Calculated properties

At the DFT-LDA level, SrAuZnSi2 [F222, No. 22] shows a density of states N(E) averaged over approximately EF ± 0.4 eV of 0.240 states/eV per atom.

At the r2SCAN meta-GGA level, Ni3Pb [I4/mmm, No. 139] shows a density of states N(E) averaged over approximately EF ± 0.4 eV of 0.957 states/eV per atom and a frequency of the highest optical mode at Γ in the computed cell of 240.8 cm^-1.

According to rMS-RPBEl, TaTiN2 [P-62m, No. 189] has a density of states N(E) averaged over approximately EF ± 0.4 eV of 0.595 states/eV per atom.

At the rev-vdW-DF2 level, Ta10VMo [I4/mmm, No. 139] shows a density of states N(E) averaged over approximately EF ± 0.4 eV of 1.288 states/eV per atom.

According to DFT (PBEsol), TiV2Co6Sn3 [Immm] has a density of states N(E) averaged over approximately EF ± 0.4 eV of 0.950 states/eV per atom, a DOS spin polarization near EF of 12.47 % and a maximum atom-resolved spin moment of 1.046 μ_B.

At the LAK level, ordered Y3Sn0.5Si0.5C [Fm-3m, No. 225] shows a density of states N(E) averaged over approximately EF ± 0.4 eV of 0.413 states/eV per atom.

According to DFT (PBEsol), Y3GeSe2 [C2/m, No. 12] has a density of states N(E) averaged over approximately EF ± 0.4 eV of 0.305 states/eV per atom and a frequency of the highest optical mode at Γ in the computed cell of 214.7 cm^-1.

According to r²SCAN+rVV10, NiPd3Si8 [Pm-3m, No. 221] (remark: doubtful) has a density of states N(E) averaged over approximately EF ± 0.4 eV of 0.292 states/eV per atom.

At the r2SCAN meta-GGA level, Cu2SnSb [P-6m2] shows a density of states N(E) averaged over approximately EF ± 0.4 eV of 0.361 states/eV per atom and a frequency of the highest optical mode at Γ in the computed cell of 218.4 cm^-1.

At the r2SCAN meta-GGA level, Ta5MoN6 [Imm2, No. 44] shows a density of states N(E) averaged over approximately EF ± 0.4 eV of 0.256 states/eV per atom.

According to HSE06 hybrid DFT, LaAg3Al2 [P6/mmm, No. 191] has a density of states N(E) averaged over approximately EF ± 0.4 eV of 0.441 states/eV per atom.

According to DFT (PBEsol), ordered CaHf0.5Zr0.5SbP [P2/m, No. 10] has a density of states N(E) averaged over approximately EF ± 0.4 eV of 0.212 states/eV per atom, an isotropic shear modulus μ (Hill approximation) of 40.92 GPa, an isotropic Young's modulus in the Voigt–Reuss–Hill (VRH) scheme of 102.7 GPa, a frequency of the highest optical mode at Γ in the computed cell of 272.1 cm^-1, an alloy formation enthalpy from the P2/m parent compounds Ca2HfZrSb4 and Ca2HfZrP4 of 112.8 meV/atom and a νH of 0.255.